Computed values

DFT (r2SCAN) gives Hf₂Co₂Ag (space group P4/mbm) a largest sphere-integrated spin magnetic moment of 1.23 μB, a mean spin-splitting energy over the uppermost 1 eV of the occupied bands of 0.069 eV, a splitting between spin-up and spin-down bands averaged over the bottom 1 eV of empty states of 0.067 eV, a largest transport spin polarization of 35 % and an energy of the most stable non-altermagnetic spin configuration with respect to the most stable altermagnetic one of 14 meV per magnetic atom.

r2SCAN+U gives ZnNi₄O₅ (space group Immm) a largest sphere-integrated spin magnetic moment of 1.67 μB.

r2SCAN+U predicts that Sr₃CaMnO₆ (space group R3̄c) has a largest sphere-integrated spin magnetic moment of 2.67 μB, a mean spin-splitting energy over the uppermost 1 eV of the occupied bands of 0.007 eV, a splitting between spin-up and spin-down bands averaged over the bottom 1 eV of empty states of 0.002 eV and an energy of the most stable non-altermagnetic spin configuration with respect to the most stable altermagnetic one of 0.8 meV per magnetic atom.

r2SCAN+U gives WP₄O₁₂ (space group C2/m) a largest sphere-integrated spin magnetic moment of 0.94 μB and an energy of the most stable non-altermagnetic spin configuration with respect to the most stable altermagnetic one of -1.2 meV per magnetic atom.

DFT (r2SCAN) predicts that K₂CoPt₂S₄ (space group C2/m) has a largest sphere-integrated spin magnetic moment of 1.02 μB.

r2SCAN+U predicts that InU₃O₁₀ (space group P1̄) has a largest sphere-integrated spin magnetic moment of 0.86 μB.

r2SCAN+U predicts that K₂NpO₂Br₄ (space group C2/m) has a largest sphere-integrated spin magnetic moment of 0.82 μB.

r2SCAN+rVV10 gives Cs₂PtO₂ (space group I4/mmm) a largest sphere-integrated spin magnetic moment of 0.69 μB.

DFT (r2SCAN) predicts that Ra₂CaAmO₆ (space group P2₁/c) has a largest sphere-integrated spin magnetic moment of 3.19 μB and an energy of the most stable non-altermagnetic spin configuration with respect to the most stable altermagnetic one of -5.7 meV per magnetic atom.

r2SCAN+U predicts that Li₄Fe₃GaO₈ (space group R3̄m) has a largest sphere-integrated spin magnetic moment of 4.00 μB.

r2SCAN+U gives K₂PuW₃O₁₂ (space group R3̄m) a largest sphere-integrated spin magnetic moment of 3.52 μB.

DFT (r2SCAN) predicts that TiCrPd₁₄ (space group P4/mmm) has a largest sphere-integrated spin magnetic moment of 3.26 μB.

DFT (r2SCAN) gives Zr₄MnBi (space group Pnma) a largest sphere-integrated spin magnetic moment of 2.94 μB and an energy of the most stable non-altermagnetic spin configuration with respect to the most stable altermagnetic one of -95 meV per magnetic atom.

DFT (r2SCAN) predicts that Ba2Sr6In (space group Pm) has a largest sphere-integrated spin magnetic moment of 0.11 μB.

DFT (r2SCAN) predicts that HfFeIn₅ (space group P4/mmm) has a largest sphere-integrated spin magnetic moment of 2.45 μB.

DFT (r2SCAN) predicts that Ba₄LaRu₃O₁₂ (space group C2/m) has a largest sphere-integrated spin magnetic moment of 1.31 μB.

r2SCAN+U gives Co₂P₂O₇ (space group P1̄) a largest sphere-integrated spin magnetic moment of 2.63 μB.

DFT (r2SCAN) gives Ba₃SrRu₂O₉ (space group C2/c) a largest sphere-integrated spin magnetic moment of 1.43 μB and an energy of the most stable non-altermagnetic spin configuration with respect to the most stable altermagnetic one of -16 meV per magnetic atom.

DFT (r2SCAN) gives half-Heusler TiNiSb a largest sphere-integrated spin magnetic moment of 0.46 μB.

r2SCAN+U predicts that SrMo(PO₄)₂ (space group P1̄) has a largest sphere-integrated spin magnetic moment of 1.09 μB.

r2SCAN+rVV10 gives Na₃Ce₂MnSe₆ (space group C2/m) a largest sphere-integrated spin magnetic moment of 4.48 μB.

DFT (r2SCAN) gives Ce3Ru4Al12 (space group P63/mmc) a largest sphere-integrated spin magnetic moment of 0.63 μB and an energy of the most stable non-altermagnetic spin configuration with respect to the most stable altermagnetic one of -16 meV per magnetic atom.

DFT (r2SCAN) gives PaAsSe (space group I4/mmm) a largest sphere-integrated spin magnetic moment of 0.77 μB.

DFT (r2SCAN) gives CrPd₉Sb₂ (space group P4/mmm) a largest sphere-integrated spin magnetic moment of 3.54 μB.